First-principles data

compound  case  method  remark  result
the reaction Ir(C2H4)2(acac)* + O* → Ir(CH3C(O)CHC(CH2)O)(C2H4)2* + OH* on Ir(100)  acac: acetylacetonate  harmonic transition-state theory on rev-vdW-DF2  this method missed its lab check on barriers  lg(kf/s⁻¹) at 200 °C, site-normalised, unit coverages 6.1; lg(kf/s⁻¹) at 300 °C, site-normalised, unit coverages 7.0; lg(kf/s⁻¹) at 400 °C, site-normalised, unit coverages 7.7
the reaction Si3H8* → SiH3SiHSiH3* + H* on Ni/Si-terminated NiSi(111) precovered with 8.6 CO per nm²  1.16 nm² cell  harmonic transition-state theory on optB88-vdW//rev-vdW-DF2  the same calculation in rev-vdW-DF2 missed its lab check on clean surfaces' barriers; the surface itself rearranges; the barrier may be too high, as the path starts above the reactants' lowest state; the layer rearranges into a higher form than its reference, and a lower one may exist  base-10 logarithm of the forward reaction rate constant in s⁻¹ at 200 °C -8.3; base-10 logarithm of the forward reaction rate constant in s⁻¹ at 300 °C -5.0; base-10 logarithm of the forward reaction rate constant in s⁻¹ at 400 °C -2.7
bond-breaking step HCOOH* → CHOH* + oxygen adatom on ruthenium (0001) with a preadsorbed CH₂CHCH₂ density of 2.9 nm⁻²  1.02 nm² of surface per periodic cell  harmonic transition-state theory on RPBE//rev-vdW-DF2  -  base-10 logarithm of the forward reaction rate constant in s⁻¹ at 200 °C 1.7; base-10 logarithm of the forward reaction rate constant in s⁻¹ at 300 °C 3.6; base-10 logarithm of the forward reaction rate constant in s⁻¹ at 400 °C 4.9
Rh(CH₂CHCH₂)(CO)₂* → Rh(CH₂CHCH)(CO)₂* + H* on Rh(100)  -  harmonic transition-state theory on RPBE//rev-vdW-DF2  it probably has a faster way to split  base-10 logarithm of the forward reaction rate constant in s⁻¹ at 200 °C 10.1; base-10 logarithm of the forward reaction rate constant in s⁻¹ at 300 °C 10.6; base-10 logarithm of the forward reaction rate constant in s⁻¹ at 400 °C 11.0; log10 kb (s⁻¹ per site, unit coverages) at 300 °C 7.8; log₁₀ of the surface reaction probability per collision from the gas phase at 300 °C 0.0